First-principles data

r2SCAN+rVV10 gives a single Ir adatom on the Si(111)–CH3 surface at full termination, one CH3 per top Si site (unreacted on the surface) (remark: this method missed its lab check; may include a change of the surface itself; an atom lies within the surface) an adsorption energy relative to the isolated gas-phase atom (positive = exothermic) of 5.69 eV.